CsGa2AsS2 in P-4m2, No. 115 by r²SCAN => net magnetic moment 0.00 μB/atom